Computed values

Calculations on Ra₃Hf₂O₇ in I4/mmm with DFT (r2SCAN) yield an average electron effective mass of 0.66 m0. With DFT (r2SCAN), we obtain for Na₃MoO₃N in Pmn2₁ an average electron effective mass of 2.50 m0. With r2SCAN+rVV10, we obtain for Ba₃Se₂S in C2/c an average electron effective mass of 0.43 m0. Calculations on MoP₂O₇ in Pa3̄ with r2SCAN+U yield an average electron effective mass of 3.50 m0. With r2SCAN+rVV10, we obtain for orthorhombic GeS₂ in Fdd2 an average electron effective mass of 1.90 m0. With r2SCAN+rVV10, we obtain for LiBaBiSe₃ in P2₁/m an average electron effective mass of 0.33 m0. Calculations on NaBaBS₃ in C2/m with DFT (r2SCAN) yield an average electron effective mass of 1.30 m0. Calculations on CuNi(CN)4 in Cmcm with r2SCAN+rVV10 yield an average electron effective mass of 10.00 m0. Calculations on K₃Bi₂PuTe₆ in C2/m with r2SCAN+rVV10 yield an average electron effective mass of 30.00 m0. Calculations on X2-Sc₂SiO₅ with DFT (r2SCAN) yield an average electron effective mass of 3.90 m0. Calculations on BaPrTcN₄ in P2₁/m with DFT (r2SCAN) yield an average electron effective mass of 1.40 m0. Calculations on TiF₄ in I4/mmm with r2SCAN+rVV10 yield an average electron effective mass of 1.50 m0.